With r²SCAN, we obtain for BaTi2As2O (P4/mmm) an enthalpy of formation of -1.82 eV per atom.
With HSE06, we obtain for InGeS (R-3m) a theoretical minimum direct band gap of 1.05 eV.